Simulation summary

DFT (PBEsol) run on NiAgCu3 (space group No. 160) finished: lowest Γ-point phonon frequency excluding acoustic modes (imaginary reported as negative) = 60.81 1/cm
DFT (PBEsol) run on AuAg2Sn4 (space group No. 12), (001) slab, 11.0 Å film (remark: doubtful) finished: near-Fermi-level density of states (DOS, window half-width ≈ 0.2 eV) = 0.401 states/eV per atom
r2SCAN meta-GGA run on Ca2Pd4InSb3 (space group No. 115), neutral calcium-on-palladium antisite (site 2 of 3), 30-atom cell finished: near-Fermi-level density of states (DOS, window half-width ≈ 0.4 eV) = 0.416 states/eV per atom
DFT (PBEsol) run on Ca3Mg2Al, slab cut parallel to the (110) plane, about 11 Å thick, with La for the outermost Ca finished: work function φ = 3.1 eV
r2SCAN meta-GGA run on Sc4As3Te (space group No. 194), substitutional bismuth impurity at the arsenic site (site 1 of 2), 4.17% Bi finished: near-Fermi-level density of states (DOS, window half-width ≈ 0.4 eV) = 0.307 states/eV per atom
HSE06+D3 run on BaSeS (space group No. 63) finished: volume = 30 Å3/atom
HSE06 hybrid DFT run on Ba2CaPd3O6 (space group Fmmm), Cu substituting for Pd (site 2 of 2), 1 in 6 finished: lattice parameter a = 8.678 Å, b-axis lattice constant = 11.54 Å, c-axis lattice parameter = 14.98 Å, average distance from the impurity site to the 4 nearest atoms = 1.973 Å, per-atom volume change ΔV/V_0 = -0.841 %
r2SCAN meta-GGA run on Ti3Fe2Ga (space group P4/mmm) finished: lattice parameter a = 2.937 Å, c-axis lattice parameter = 9.490 Å, density = 6.595 g cm⁻³, nearest-neighbor distance averaged over all atoms = 2.579 Å, minimum nearest-neighbour distance = 2.544 Å
r2SCAN meta-GGA run on SnSi2Ge3 (space group No. 20) finished: formation energy per atom = 0.0 eV/atom
HISS+SOC run on Nb2V3Tl (space group No. 38) finished: computed energy gap = 0.0 eV
mBEEF run on TaSe2H (space group No. 160) (remark: doubtful: it includes the strain energy of another functional's geometry) finished: formation energy per atom = -0.7 eV/atom
r2SCAN meta-GGA run on Y3CTe (space group No. 63), substitutional hafnium impurity at the yttrium site (14-fold site), 1 in 18 finished: near-Fermi-level density of states (DOS, window half-width ≈ 0.4 eV) = 0.635 states/eV per atom
HSE06 hybrid DFT run on In4Al3PAs6 (space group No. 160), neutral indium self-interstitial, 42-atom cell finished: computed HOMO-LUMO gap = 0.000 eV
DFT (PBEsol) run on NpOS (space group No. 129), (100) slab, 3.7 Å film finished: E_surf = 0.5 J/m2
r2SCAN meta-GGA run on PtPdIn (space group No. 12), (010) slab, 6.2 Å film finished: E_surf = 1.4 J/m2
SOGGA run on NaTlCdTe2 (space group C2/m), neutral Tl vacancy, 30-atom cell, from the pure elements finished: formation energy = 1.1 eV
HSE06 hybrid DFT run on ThCu2P2 (space group No. 164) finished: formation energy per atom = -0.9 eV/atom
DFT (PBEsol) run on thiospinel NiRh2S4 finished: volume = 16 Å3/atom
r2SCAN meta-GGA run on Cs2LaLuS4 (space group No. 164), substitutional strontium impurity at the lanthanum site, 1 in 4 finished: lattice parameter a = 4.159 Å, c-axis lattice parameter = 16.18 Å, average distance from the impurity site to the 6 nearest atoms = 2.955 Å, per-atom volume change ΔV/V_0 = 0.022 %
WC run on L10 VRh finished: near-Fermi-level density of states (DOS, window half-width ≈ 0.2 eV) = 1.089 states/eV per atom, average v_F = 4.401 10⁵ m/s
DFT (PBEsol) run on Co5Al6 (space group No. 12) finished: near-Fermi-level density of states (DOS, window half-width ≈ 0.4 eV) = 0.460 states/eV per atom
HSE06 hybrid DFT run on wurtzite-stannite MgCu2SiSe4, substitutional indium impurity at the silicon site, 1 in 4 finished: substitution energy E_sub = 0.7 eV
r2SCAN meta-GGA run on CaCu6Si2 (space group No. 123) finished: near-Fermi-level density of states (DOS, window half-width ≈ 0.4 eV) = 0.279 states/eV per atom
optB88-vdW run on Zr3AlN2 (space group No. 194), substitutional hafnium impurity at the zirconium site (6-fold site), 1 in 24 finished: near-Fermi-level density of states (DOS, window half-width ≈ 0.4 eV) = 0.451 states/eV per atom
HSE06 hybrid DFT run on Sr4Mg5La (space group No. 123) finished: computed energy gap = 0.0 eV
r2SCAN meta-GGA run on CoIrRu16 (space group No. 12) finished: volume = 13 Å3/atom
BEEF-vdW run on SrMgAgSn2 (space group I-4m2), (100) surface, 13.8 Å film (remark: doubtful: it includes the strain energy of another functional's geometry) finished: E_surf = 0.7 J/m2
vdW-DF-cx run on RuRh3 (space group Pm-3m) finished: near-Fermi-level density of states (DOS, window half-width ≈ 0.4 eV) = 1.260 states/eV per atom
r2SCAN meta-GGA run on Gd2CCl (space group No. 166), (11-20) slab, 7.3 Å film finished: E_surf = 1.1 J/m2
DFT (PBEsol) run on Sr3Pd2Ge4, slab cut parallel to the (110) plane, about 8 Å thick (on the ordered crystal's own axes), with Ni for the outermost Pd finished: work function φ = 3.4 eV
N12 run on Ca3TaN3 (space group Cmcm), (001) surface, 12.7 Å film finished: ionization potential = 2.8 eV
r2SCAN+D3(BJ)-ATM run on Cs2SrSn2Se4 (space group No. 12), (010) slab, 8.5 Å film (remark: doubtful: the cells may differ in a second way, such as a distortion that only some of them made, so their differences needn't come from the stated change) finished: conduction band minimum below the vacuum level = 2.6 eV